[band alignment in G0W0 (on r2SCAN's bands)] perovskite sodium metaantimonate (#62), (100)-oriented surface (remark: about 1.3 eV less on a face of like energy): lower of the G0W0 electron and hole injection barriers from rutile TiO2 = 0.08 eV